DFT results

Pb2ZrTiO6 (R3m), interstitial Co by r²SCAN (remark: this charge state isn't settled) -> nearest-neighbor Co-O distance (charge state -1) 1.91 Å
rhombohedral YOF (R-3m), Co on Y's site by HSE -> nearest-neighbor Co-O distance (charge state -2) 1.96 Å, magnitude of the Co displacement from its lattice site for defect charge -2 0.96 Å, nearest-neighbor Co-O distance (charge state -3) 2.01 Å, magnitude of the Co displacement from its lattice site for defect charge -3 1.22 Å
LiNbO3-type TaLiO$_3$, cobalt incorporated on the lithium sublattice (Co$_{Li}$) by r²SCAN -> nearest-neighbor Co-O distance (charge state +5) 1.81 Å, magnitude of the Co displacement from its lattice site for defect charge +5 0.29 Å, nearest-neighbor Co-O distance (charge state +4) 1.78 Å, magnitude of the Co displacement from its lattice site for defect charge +4 0.29 Å, nearest-neighbor Co-O distance (charge state +3) 1.86 Å, magnitude of the Co displacement from its lattice site for defect charge +3 0.30 Å